ensemble Monte Carlo (on r²SCAN's valleys corrected by HSE06) predicts that CdAlSbTe (R3m) (bands: hse06, direction: fastest, kelvin: 300, field: 100, length: 50) has a maximum of the electron velocity–field curve of 0.73 10⁷ cm/s, a field E at which electron v_d reaches 90% of v_max of 41 kV/cm, a percentage fall in electron velocity from its maximum on doubling the field of 6 %, a v_drift (electrons, F = 100 kV/cm) of 0.72 10⁷ cm/s, a mean electron energy ⟨E⟩ (F = 100 kV/cm) of 0.296 eV and an average electron velocity over the first 50 nm at 100 kV/cm of 1.29 10⁷ cm/s.